When YSc2MgAu4 [R-3m] is calculated with r2SCAN, the optical dielectric constant (real part, 633 nm) is -6.5 and the imaginary part of the relative permittivity at 633 nm is 11.
We ran r2SCAN on ε-zirconium dihydride and found that its optical dielectric constant (real part, 633 nm) is -0.59 and its imaginary part of the relative permittivity at 633 nm is 18.
We ran r2SCAN on tetragonal AuCuSc$_{2}$ [P4/mmm] and found that its optical dielectric constant (real part, 633 nm) is -3.2 and its imaginary part of the relative permittivity at 633 nm is 7.0.
We ran r2SCAN on SrMgZn2Al2 [P-3m1] and found that its optical dielectric constant (real part, 633 nm) is -4.7 and its imaginary part of the relative permittivity at 633 nm is 35.
When cubic CaPd$_{7}$ [Fm$\bar{3}$m] is calculated with r2SCAN, the optical dielectric constant (real part, 633 nm) is -8.6 and the imaginary part of the relative permittivity at 633 nm is 16.
We ran r2SCAN on monoclinic Ba$_{2}$MgZn$_{2}$ [C2/c] and found that its optical dielectric constant (real part, 633 nm) is -9.6 and its imaginary part of the relative permittivity at 633 nm is 9.6.
We ran r2SCAN on orthorhombic Al$_{5}$Hf$_{2}$Zn [Pbam] and found that its optical dielectric constant (real part, 633 nm) is 5.5 and its imaginary part of the relative permittivity at 633 nm is 15.
When Sc5Al2As [I4/mcm] is calculated with r2SCAN, the optical dielectric constant (real part, 633 nm) is -2.7 and the imaginary part of the relative permittivity at 633 nm is 16.
We ran r2SCAN on orthorhombic Ca$_{4}$CuGa$_{3}$ [Pmm2] and found that its optical dielectric constant (real part, 633 nm) is -7.3 and its imaginary part of the relative permittivity at 633 nm is 12.
When orthorhombic CaGe$_{4}$LaPd$_{2}$ [Amm2] is calculated with r2SCAN, the optical dielectric constant (real part, 633 nm) is -0.37 and the imaginary part of the relative permittivity at 633 nm is 13.
We ran r2SCAN on orthorhombic CaPd [Cmcm] and found that its optical dielectric constant (real part, 633 nm) is -5.9 and its imaginary part of the relative permittivity at 633 nm is 12.
When orthorhombic CuGe$_{2}$Sc [Cmcm] is calculated with r2SCAN, the optical dielectric constant (real part, 633 nm) is -3.2 and the imaginary part of the relative permittivity at 633 nm is 23.
We ran r2SCAN on SrLa5 [P4/mmm] and found that its optical dielectric constant (real part, 633 nm) is -9.1 and its imaginary part of the relative permittivity at 633 nm is 21.
When Nb12CuSn3 [Pmmm] is calculated with r2SCAN, the optical dielectric constant (real part, 633 nm) is -4.4 and the imaginary part of the relative permittivity at 633 nm is 28.
We ran r2SCAN on tetragonal InSn$_{4}$Sr$_{2}$Zn$_{3}$ [P$\bar{4}$m2] and found that its optical dielectric constant (real part, 633 nm) is 5.1 and its imaginary part of the relative permittivity at 633 nm is 28.
We ran r2SCAN on monoclinic Ir$_{3}$Ni [C2/m] and found that its optical dielectric constant (real part, 633 nm) is -26 and its imaginary part of the relative permittivity at 633 nm is 37.
We ran r2SCAN on cubic GaHfIrNi [F$\bar{4}$3m] and found that its optical dielectric constant (real part, 633 nm) is 7.7 and its imaginary part of the relative permittivity at 633 nm is 15.
When tetragonal Ge$_{2}$Mg$_{3}$ [P4$_{3}$2$_{1}$2] is calculated with r2SCAN, the optical dielectric constant (real part, 633 nm) is -3.0 and the imaginary part of the relative permittivity at 633 nm is 33.
We ran r2SCAN on tetragonal AuRuV [P4/nmm] and found that its optical dielectric constant (real part, 633 nm) is 3.4 and its imaginary part of the relative permittivity at 633 nm is 39.
When orthorhombic BeHgZr [Cmcm] is calculated with r2SCAN, the optical dielectric constant (real part, 633 nm) is 8.5 and the imaginary part of the relative permittivity at 633 nm is 40.
We ran r2SCAN on tetragonal Ba$_{2}$GaIn$_{3}$Zn$_{4}$ [P$\bar{4}$m2] and found that its optical dielectric constant (real part, 633 nm) is -4.2 and its imaginary part of the relative permittivity at 633 nm is 17.
We ran r2SCAN on cubic AuMgPdZr [F$\bar{4}$3m] and found that its optical dielectric constant (real part, 633 nm) is -2.5 and its imaginary part of the relative permittivity at 633 nm is 9.5.
When monoclinic CaIn$_{2}$Sn$_{6}$ [C2/m] is calculated with r2SCAN, the optical dielectric constant (real part, 633 nm) is -30 and the imaginary part of the relative permittivity at 633 nm is 28.
When orthorhombic In$_{2}$LaMg [Cmcm] is calculated with r2SCAN, the optical dielectric constant (real part, 633 nm) is -1.5 and the imaginary part of the relative permittivity at 633 nm is 23.
When monoclinic Cu$_{2}$Ga$_{4}$Y$_{3}$ [C2/m] is calculated with r2SCAN, the optical dielectric constant (real part, 633 nm) is -5.3 and the imaginary part of the relative permittivity at 633 nm is 14.
When tetragonal Al$_{4}$Pd$_{3}$Ru [P4/mmm] is calculated with r2SCAN, the optical dielectric constant (real part, 633 nm) is -6.2 and the imaginary part of the relative permittivity at 633 nm is 9.9.
We ran r2SCAN on tetragonal Ge$_{3}$Ni$_{2}$Sc [I4/mmm] and found that its optical dielectric constant (real part, 633 nm) is 2.1 and its imaginary part of the relative permittivity at 633 nm is 20.
When tetragonal AuMgSc$_{2}$ [P4/mmm] is calculated with r2SCAN, the optical dielectric constant (real part, 633 nm) is -3.7 and the imaginary part of the relative permittivity at 633 nm is 13.
We ran r2SCAN on hexagonal AuC$_{2}$SbY$_{4}$ [P$\bar{6}$m2] and found that its optical dielectric constant (real part, 633 nm) is 8.2 and its imaginary part of the relative permittivity at 633 nm is 14.
We ran r2SCAN on hexagonal Al$_{5}$Ba$_{2}$SnSr$_{3}$ [P$\bar{6}$m2] and found that its optical dielectric constant (real part, 633 nm) is 1.8 and its imaginary part of the relative permittivity at 633 nm is 21.
We ran r2SCAN on Pd6Cu2Si [P42/mnm] and found that its optical dielectric constant (real part, 633 nm) is -8.3 and its imaginary part of the relative permittivity at 633 nm is 18.
When HfTiFe2 [Fm-3m] is calculated with r2SCAN, the optical dielectric constant (real part, 633 nm) is 19 and the imaginary part of the relative permittivity at 633 nm is 30.